When full-Heusler FeCo2Ge is calculated with rMS-RPBEl, the density of states within about 0.4 eV of the Fermi level is 0.677 states/eV per atom, the spin polarisation near the Fermi level is -54.23 % and the largest spin moment on one atom is 3.007 μB.

We ran r²SCAN+rVV10 on RbCoO6I [P312] and found that its density of states within about 0.4 eV of the Fermi level is 0.325 states/eV per atom, its spin polarisation near the Fermi level is -95.40 % and its largest spin moment on one atom is 0.682 μB.

When neutral Y on the Sc site in YScZn6 [P4/mmm] (32-atom simulation cell) is calculated with HSE03, the density of states within about 0.4 eV of the Fermi level is 0.260 states/eV per atom.

We ran GGA-PBEsol on a Bi substitutional on Ge (5-fold site) in La3Pd4Ge4 [C2/m] (1 out of 12) and found that its density of states within about 0.4 eV of the Fermi level is 0.656 states/eV per atom.

When an As substitutional on Ge in BaRh3Ge2 [Imma] (1 out of 12) is calculated with HISS, the density of states within about 0.4 eV of the Fermi level is 0.268 states/eV per atom.

We ran GGA-PBEsol on a neutral Si vacancy (site 2 of 5) in WTi7Si5Ge3 [Pm] (32-atom cell) and found that its density of states within about 0.4 eV of the Fermi level is 0.708 states/eV per atom.

When Ir substituting for Al in AlB2 [P6/mmm] (1 in 24) is calculated with HSE, the density of states within about 0.4 eV of the Fermi level is 0.117 states/eV per atom.

When a neutral C interstitial in Ti2PdIn [P4/mmm] (32-atom cell) is calculated with HSE, the density of states within about 0.4 eV of the Fermi level is 0.762 states/eV per atom.

We ran r²SCAN on a N substitutional on H in CeIrAlH2 [P6_3/mmc] (1 out of 12) and found that its density of states within about 0.4 eV of the Fermi level is 0.823 states/eV per atom, its spin polarisation near the Fermi level is 52.94 % and its largest spin moment on one atom is 0.809 μB.

When Fe substituting for Ni in La2Ni2Ga [P4/mbm] (1 in 12) is calculated with GGA-PBEsol, the density of states within about 0.4 eV of the Fermi level is 0.731 states/eV per atom.

When C substituting for N (site 3 of 6) in Zr3Ti2NbN6 [P3m1] (4.17% C) is calculated with GGA-PBEsol, the density of states within about 0.4 eV of the Fermi level is 0.370 states/eV per atom.

When a neutral vacant S site in NiPS [Pca2_1] (24-atom simulation cell) is calculated with GGA-PBEsol, the density of states within about 0.4 eV of the Fermi level is 0.519 states/eV per atom.